{"compound": "tetragonal platinum(II) sulfate", "space_group": "P42/m", "system": "calculated at 300 K", "method": "r²SCAN", "phonon thermal conductivity along the a axis [W/m·K]": 18, "LTC along the b-axis [W/m·K]": 18, "lattice part of the thermal conductivity along c [W/m·K]": 26}
{"compound": "triclinic PbSbF7", "space_group": "P-1", "method": "r²SCAN+rVV10", "c_V(298 K) [J/g·K]": 0.404}